PET-OMAD-S (machine-learned potential) run on ordered Ta2W0.5Mo0.5C3 (space group P3m1) (remark: without LO-TO splitting) finished: highest Γ-point phonon frequency = 707 cm-1
DFT (PBEsol) run on ZrC (space group Fm-3m), on the lattice of TaC finished: average nearest-neighbor distance = 2.220 Å, mean distance between the zirconium site and the 6 closest atoms = 2.220 Å
rev-vdW-DF2 run on NbMoPt6 (space group P-6m2), -2% axial strain in the [0001] direction finished: volume per atom = 15 Å3/atom
PBE+U run on K2NiSn2O6 (space group C222_1) finished: cell parameter a = 6.774 Å, cell parameter along the b axis = 10.84 Å, c-axis lattice parameter = 11.37 Å
DFT (PBE) run on KSbS2 (space group R-3m) finished: elastic stiffness constant C33 = 66.00 GPa, elastic stiffness constant C44 = 24.39 GPa
DFT (PBE) run on antifluorite Rb2S (space group Fm-3m) finished: formation energy = -1.0 eV per atom; vs experimental value: formation enthalpy = -1.25 eV/atom (298 K)
DFT (PBE) run on Ag5In3Sb4 (space group Pmm2) finished: formation energy = 0.1 eV per atom
DFT (r2SCAN) run on InAlSe3 (space group R-3) finished: average electron effective mass = 0.07 m₀